| Formula | Case | Functional | Remark | Vibration angle of the defect's B atom with respect to the c-axis [degrees] |
|---|---|---|---|---|
| gallium nitride (GaN) | boron–magnesium complex (B_{Ga}–Mg_{Ga}), charge -1, C1 symmetry, local vibrational mode: the 3rd highest of 8 | DFT (r2SCAN) | may lie within the host's longitudinal optical band | 61 |